Calculated properties

According to harmonic transition-state theory on rev-vdW-DF2, the reaction Ru(cyclo[CH2CHCHCHCHCH])(PhEt)* → Ru(PhEt)* + cyclo[CH2CHCHCHCHCH]* on Ru(10-15) (PhEt: ethylbenzene) (remark: this method missed its lab check on barriers; the barrier may be far too high, as the path may not begin at the reactant's lowest pose; no saddle, as the path falls straight to the products) has a log10 of the rate constant of the forward reaction in s⁻¹ at 200 °C of 6.9, a log10 of the rate constant of the forward reaction in s⁻¹ at 300 °C of 8.0, a log10 of the rate constant of the forward reaction in s⁻¹ at 400 °C of 8.7 and a log10 of the backward rate constant in site⁻¹ s⁻¹ at 300 °C and unit coverages of 0.9.